DFT results

Q: What does PET-OMat-S (machine-learned potential) give for CoBi₂GeO₆ (#146) (-2.25% biaxial strain in the (0001) plane, other dimensions held)?
A: The energy relative to the unstrained cell is 13.30 meV/atom and the mean in-plane stress, positive in tension is -7.893 GPa.

Q: What does MACE-MPA-0 (machine-learned potential) give for ferric oxide (#167) (+1.5% biaxial strain in the (10-10) plane)?
A: The energy relative to the unstrained cell is 4.058 meV/atom and the mean in-plane stress, positive in tension is 4.051 GPa.

Q: What does SevenNet-0 (machine-learned potential) give for CoAuSi2 (Pmn21) (-2.4% uniaxial strain along [100]) (remark: doubtful: it relaxed to a cell whose proportions differ from the given one's by over 8%)?
A: The energy relative to the unstrained cell is 1.319 meV/atom and the uniaxial stress, positive in tension is -1.295 GPa.

Q: What does MACE-MPA-0 (machine-learned potential) give for ordered CdS₀.₇₅Se₀.₂₅ (#25) (-0.8% biaxial strain in the (001) plane)?
A: The energy relative to the unstrained cell is 0.381 meV/atom and the mean in-plane stress, positive in tension is -0.282 GPa.

Q: What does PET-OMAD-S (machine-learned potential) give for Ba₂TiSnO₆ (#123) (-3% biaxial strain in the (001) plane, other dimensions held)?
A: The energy relative to the unstrained cell is 31.63 meV/atom and the mean in-plane stress, positive in tension is -13.87 GPa.

Q: What does PET-OMat-S (machine-learned potential) give for nickel diselenide (#205) (+3% biaxial strain in the (111) plane, other dimensions held)?
A: The energy relative to the unstrained cell is 17.40 meV/atom and the mean in-plane stress, positive in tension is 4.994 GPa.

Task: estimate the PET-OMat-S (machine-learned potential) result for NiCu₂Al (#10) (+1% biaxial strain in the (001) plane, other dimensions held).
Answer: energy relative to the unstrained cell 2.620 meV/atom and mean in-plane stress, positive in tension 3.392 GPa

Task: estimate the GGA-PBEsol result for Sn2SiGe3 (P3m1) (+1.5% biaxial strain in the (0001) plane, other dimensions held).
Answer: energy relative to the unstrained cell 4.859 meV/atom and mean in-plane stress, positive in tension 2.097 GPa

Q: What does MACE-MPA-0 (machine-learned potential) give for ordered NbAs₀.₅P₀.₅ (#7) (-0.75% uniaxial strain along [001])?
A: The energy relative to the unstrained cell is 0.657 meV/atom and the uniaxial stress, positive in tension is -1.692 GPa.

Task: estimate the SevenNet-l3i5 (machine-learned potential) result for Ba₂H₆CoO₆ (#14) (+3.6% biaxial strain in the (010) plane, other dimensions held).
Answer: energy relative to the unstrained cell 5.383 meV/atom and mean in-plane stress, positive in tension 2.096 GPa

Task: estimate the r²SCAN result for bismuth ruthenate (#227) (-0.5% biaxial strain in the (110) plane).
Answer: energy relative to the unstrained cell 0.786 meV/atom and mean in-plane stress, positive in tension -1.880 GPa

Task: estimate the r²SCAN result for RbPb₂PBr₂ (#187) (+2% biaxial strain in the (0001) plane, other dimensions held).
Answer: energy relative to the unstrained cell 4.979 meV/atom and mean in-plane stress, positive in tension 1.217 GPa

Q: What does SevenNet-0 (machine-learned potential) give for Ge₃Si₁₁ (#44) (+3% uniaxial strain along [100])?
A: The energy relative to the unstrained cell is 6.270 meV/atom and the uniaxial stress, positive in tension is 3.183 GPa.

Q: What does GGA-PBEsol give for ScInAl2O6 (R3) (-1% biaxial strain in the (11-20) plane)?
A: The energy relative to the unstrained cell is 2.042 meV/atom and the mean in-plane stress, positive in tension is -3.302 GPa.

Q: What does GGA-PBE give for zinc rhodium oxide spinel (-2% biaxial strain in the (001) plane)?
A: The energy relative to the unstrained cell is 6.956 meV/atom and the mean in-plane stress, positive in tension is -4.730 GPa.

Task: estimate the PET-OMat-S (machine-learned potential) result for Ru₃Ir₅ (#38) (-1.2% biaxial strain in the (001) plane).
Answer: energy relative to the unstrained cell 8.302 meV/atom and mean in-plane stress, positive in tension -7.915 GPa

Task: estimate the GGA-PBEsol result for a sheet of BiSb3Se2Te4 (-0.5% uniaxial strain along a shortest lattice vector).
Answer: energy relative to the unstrained cell 0.157 meV/atom and uniaxial stress, positive in tension -0.322 N/m

Task: estimate the GGA-PBE result for zinc metasilicate (#12) (+2% uniaxial strain along [010]).
Answer: energy relative to the unstrained cell 3.086 meV/atom and uniaxial stress, positive in tension 5.171 GPa

Task: estimate the GGA-PBE result for Ta₃SbO₁₀ (#6) (+2.25% uniaxial strain along [010], other dimensions held).
Answer: energy relative to the unstrained cell 12.97 meV/atom and uniaxial stress, positive in tension 13.18 GPa

Task: estimate the GGA-PBEsol result for RbKSn₂O₃ (#166) (+1% biaxial strain in the (0001) plane, other dimensions held).
Answer: energy relative to the unstrained cell 1.154 meV/atom and mean in-plane stress, positive in tension 1.028 GPa

Q: What does MACE-MPA-0 (machine-learned potential) give for calcium fluoride (#225) (+1% uniaxial strain along [001])?
A: The energy relative to the unstrained cell is 0.539 meV/atom and the uniaxial stress, positive in tension is 1.222 GPa.

Task: estimate the GGA-PBE result for ordered In₀.₅Ga₀.₅N (#156) (+2.4% uniaxial strain along [1-100], other dimensions held).
Answer: energy relative to the unstrained cell 5.430 meV/atom and uniaxial stress, positive in tension 5.312 GPa

Q: What does PET-OMat-S (machine-learned potential) give for Pb₂Se₂VO₈Cl (#4) (+1.5% shear strain between [010] and [100])?
A: The energy relative to the unstrained cell is 0.305 meV/atom and the shear stress is 0.375 GPa.

Q: What does GGA-PBE give for CaCdF₄ (#166) (+0.75% biaxial strain in the (10-10) plane)?
A: The energy relative to the unstrained cell is 0.335 meV/atom and the mean in-plane stress, positive in tension is 0.857 GPa.

Q: What does EAM (force field) give for NiAgCu₄Al₂ (#160) (+1.6% uniaxial strain along [11-20])?
A: The energy relative to the unstrained cell is -0.170 meV/atom and the uniaxial stress, positive in tension is 0.009 GPa.

Task: estimate the PET-OMAD-S (machine-learned potential) result for CdZnTiSe₄ (#82) (+1.5% biaxial strain in the (001) plane).
Answer: energy relative to the unstrained cell 1.825 meV/atom and mean in-plane stress, positive in tension 0.755 GPa

Q: What does CHGNet 0.3.0 (machine-learned potential) give for TiPtSi (F-43m) (+1% uniaxial strain along [001], other dimensions held)?
A: The energy relative to the unstrained cell is 0.781 meV/atom and the uniaxial stress, positive in tension is 1.749 GPa.

Q: What does GGA-PBEsol give for MoGeSi (#107) (+1.5% biaxial strain in the (001) plane)?
A: The energy relative to the unstrained cell is 8.414 meV/atom and the mean in-plane stress, positive in tension is 6.343 GPa.

Task: estimate the GGA-PBEsol result for barium calcium tungstate (#87) (+1.2% biaxial strain in the (110) plane).
Answer: energy relative to the unstrained cell 3.024 meV/atom and mean in-plane stress, positive in tension 2.959 GPa

Q: What does PET-MAD-S 1.6 (machine-learned potential) give for a two-dimensional crystal of antimony selenide (+1% biaxial strain in its plane)?
A: The energy relative to the unstrained cell is 0.766 meV/atom and the mean in-plane stress, positive in tension is 0.304 N/m.

Task: estimate the r²SCAN result for K₄ZnBiAs (#160) (-0.5% biaxial strain in the (10-10) plane).
Answer: energy relative to the unstrained cell 0.210 meV/atom and mean in-plane stress, positive in tension -0.169 GPa

Q: What does PET-MAD-S 1.6 (machine-learned potential) give for cesium peroxide (#71) (+1% biaxial strain in the (100) plane)?
A: The energy relative to the unstrained cell is 0.758 meV/atom and the mean in-plane stress, positive in tension is 0.421 GPa.